DFT results

| Compound | System | Functional | Remark | Indium-115 quadrupolar coupling C_Q [MHz] |
|---|---|---|---|---|
| amorphous InGaZnO₄ cooled from the melt at 270 K/ps | In atom (bonded to 6 O at 2.06 to 2.35 Å), sample 2, generated by quenching, no defect introduced | r²SCAN with semicore states | such values missed their lab check, which had only other elements; a learned potential made the glass | -254 |